Calculations on the reactant complex of the gas-phase oxidative addition Ru(tmm)(CO)2 + Cl2 → Ru(tmm)Cl2(CO)2 (singlet; tmm: trimethylenemethane) with r2SCAN-D4//ωB97X-D3(BJ) (remark: not checked against measurements) yield an enthalpy at 298 K relative to the separated reactants of -84.7 kJ/mol. With PW6B95-D3(BJ)//ωB97X-D3(BJ), we obtain for the reactant-side complex (gas-phase protolysis, InF₃ + CH₃SH → In(CH₃S)F₂ + HF) (singlet) (remark: not checked against measurements) an enthalpy at 298 K relative to the separated reactants of -102.4 kJ/mol. Calculations on the reactant-side complex (gas-phase protolysis, RuF₅ + HBr → RuBrF₄ + HF) (quartet) with r2SCAN-D4//ωB97X-D3(BJ) (remark: not checked against measurements) yield an enthalpy at 298 K relative to the separated reactants of -80.6 kJ/mol. With PW6B95-D3(BJ)//ωB97X-D3(BJ), we obtain for the product complex (PC) for the silylation InCl₃(g) + Si₂Cl₆(g) → In(SiCl₃)Cl₂(g) + SiCl₄(g) (singlet) (remark: not checked against measurements) an enthalpy at 298 K relative to the separated reactants of -53.8 kJ/mol. Calculations on the product complex of the gas-phase abstraction Ti(N(CH3)2)2Cl2 + NH2 → Ti(CH3NCH2)(N(CH3)2)Cl2 + NH3 (doublet) with PBE0-D3(BJ)//ωB97X-D3(BJ) (remark: not checked against measurements) yield an enthalpy at 298 K relative to the separated reactants of -151.9 kJ/mol. With r2SCAN-D4//ωB97X-D3(BJ), we obtain for the reactant complex of the gas-phase insertion Ta(CH3)3Cl2 + SiCl2 → Ta(SiCl2CH3)(CH3)2Cl2 (singlet) (remark: not checked against measurements) an enthalpy at 298 K relative to the separated reactants of -13.5 kJ/mol. With PW6B95-D3(BJ)//ωB97X-D3(BJ), we obtain for the reactant complex of the gas-phase ligand exchange CuI + TiCl4 → CuCl + TiCl3I (singlet) (remark: not checked against measurements) an enthalpy at 298 K relative to the separated reactants of -83.4 kJ/mol. Calculations on the reactant-side complex (gas-phase protolysis, Ta(OH)₂Br₃ + H₂O → Ta(OH)₃Br₂ + HBr) (singlet) with PBE0-D3(BJ)//ωB97X-D3(BJ) (remark: not checked against measurements) yield an enthalpy at 298 K relative to the separated reactants of -66.7 kJ/mol. Calculations on the reactant complex of the gas-phase ligand exchange NbH3F2 + AlH3 → NbH4F + AlH2F (singlet) with ωB97M-V//ωB97X-D3(BJ) (remark: not checked against measurements) yield an enthalpy at 298 K relative to the separated reactants of -107.5 kJ/mol. Calculations on the reactant complex of the gas-phase protolysis Ti(N(CH3)2)3Cp + CH3OH → Ti(N(CH3)2)2(CH3O)Cp + HN(CH3)2 (singlet) with PW6B95-D3(BJ)//ωB97X-D3(BJ) (remark: not checked against measurements) yield an enthalpy at 298 K relative to the separated reactants of -28.7 kJ/mol. Calculations on the reactant complex of the gas-phase addition MoO2(acac)2 + CH3OH → MoO(CH3O)(acac)2(OH) (singlet; acac: acetylacetonate) with PW6B95-D3(BJ)//ωB97X-D3(BJ) (remark: not checked against measurements) yield an enthalpy at 298 K relative to the separated reactants of -31.7 kJ/mol. With r2SCAN-D4//ωB97X-D3(BJ), we obtain for an intermediate of the gas-phase abstraction IrF6 + GeH3 → IrF5 + GeH3F (triplet, with both the old and the new bonds, off the path) (remark: not checked against measurements; strong spin-orbit coupling is left out) an enthalpy at 298 K relative to the separated reactants of -275.5 kJ/mol. With ωB97M-V//ωB97X-D3(BJ), we obtain for the reactant complex of the gas-phase protolysis CuI + (CH3)2NNH2 → Cu(CH3N(CH3)NH) + HI (singlet) (remark: not checked against measurements) an enthalpy at 298 K relative to the separated reactants of -148.8 kJ/mol. With ωB97M-V//ωB97X-D3(BJ), we obtain for the post-reaction complex of the ligand exchange GeH₄ + Al(CH₃)₂Cl → GeH₃Cl + AlH(CH₃)₂ in the gas phase (singlet) (remark: not checked against measurements) an enthalpy at 298 K relative to the separated reactants of 68.5 kJ/mol. With PW6B95-D3(BJ)//ωB97X-D3(BJ), we obtain for an intermediate of the gas-phase silylation Hf(N(CH3)2)4 + SiHCl3 → Hf(N(CH3)2)3(SiCl3) + HN(CH3)2 (singlet, whose only reacting bonds are the old Hf-N and the new H-N, off the path) (remark: not checked against measurements) an enthalpy at 298 K relative to the separated reactants of -49.8 kJ/mol. Calculations on the reactant complex of the gas-phase oxidative addition Ru(Me-amd)2(CO) + CH4 → RuH(Me-amd)2(CH3)(CO) (singlet; Me-amd: N,N'-dimethylacetamidinate) with r2SCAN-D4//ωB97X-D3(BJ) (remark: not checked against measurements) yield an enthalpy at 298 K relative to the separated reactants of -21.2 kJ/mol.